compound & functional & remark & result \\
\hline
dissociation of adsorbed (CH$_3$)$_3$CNH$_2$ into adsorbed CH$_3$C(CH$_2$)(CH$_3$)NH$_2$ and H on Ru(0001) & harmonic transition-state theory on RPBE//rev-vdW-DF2 & - & log10(k$_f$/s⁻¹) at 200 °C 4.8; log10(k$_f$/s⁻¹) at 300 °C 6.2; log10(k$_f$/s⁻¹) at 400 °C 7.1; log10 of the site-normalized backward rate constant in s⁻¹ at unit coverages, 300 °C 6.5; base-10 logarithm of the reactive sticking coefficient at 300 °C -8.7 \\
dissociation of adsorbed Zn(C$_2$H$_5$) into adsorbed Zn and C$_2$H$_5$ on the Mo(110) surface & harmonic transition-state theory on RPBE//rev-vdW-DF2 & - & log10(k$_f$/s⁻¹) at 200 °C 5.2; log10(k$_f$/s⁻¹) at 300 °C 6.4; log10(k$_f$/s⁻¹) at 400 °C 7.1; log10 of the site-normalized backward rate constant in s⁻¹ at unit coverages, 300 °C 5.6 \\
reaction CH$_2$CHCHCH$_2$* + O* → CH$_2$CHCCH$_2$* + OH* on the Rh(111) surface & harmonic transition-state theory on r²SCAN+rVV10//rev-vdW-DF2 & the same calculation in rev-vdW-DF2 missed its lab check on barriers; the slab's lower magnetic state isn't used & log10 of the site-normalized forward rate constant in s⁻¹ at unit coverages, 200 °C -1.0; log10 of the site-normalized forward rate constant in s⁻¹ at unit coverages, 300 °C 1.5; log10 of the site-normalized forward rate constant in s⁻¹ at unit coverages, 400 °C 3.2; log10 of the site-normalized backward rate constant in s⁻¹ at unit coverages, 300 °C 2.7 \\